DFT results

BaCd$_{2}$AuZn in I4mm, tetragonal, on the lattice of BaMg2AuZn
functional: r2SCAN+rVV10
density of states within about 0.2 eV of the Fermi level: 0.579 states/eV per atom

TiRuPdGa in I$\bar{4}$m2, tetragonal
functional: PBEsol
density of states within about 0.2 eV of the Fermi level: 0.310 states/eV per atom
mean Fermi velocity: 5.667 10⁵ m/s
shear modulus (Hill average): 84.37 GPa
Young's modulus (Hill average): 222.9 GPa
elastic constant C11: 285.7 GPa
elastic constant C12: 166.5 GPa

GaP$_{3}$ in R$\bar{3}$m, rhombohedral
functional: r2SCAN
density of states within about 0.2 eV of the Fermi level: 0.117 states/eV per atom

NiCu$_{3}$ in Cmmm, orthorhombic
functional: HSE06
density of states within about 0.2 eV of the Fermi level: 0.302 states/eV per atom
mean Fermi velocity: 7.837 10⁵ m/s

HfV$_{4}$ in C2/m, monoclinic, on the lattice of HfNb4
functional: PBEsol
density of states within about 0.2 eV of the Fermi level: 1.848 states/eV per atom

full-Heusler MnIr$_{2}$Al
functional: AM05
density of states within about 0.2 eV of the Fermi level: 0.602 states/eV per atom
mean Fermi velocity: 2.505 10⁵ m/s
spin polarisation near the Fermi level: 97.57 %
largest spin moment on one atom: 3.325 μB

La$_{4}$NiIn$_{3}$ in Pmm2, orthorhombic
functional: WC
density of states within about 0.2 eV of the Fermi level: 1.049 states/eV per atom

HfPdZn$_{4}$ in P6/mmm, hexagonal
functional: N12-SX
density of states within about 0.2 eV of the Fermi level: 0.203 states/eV per atom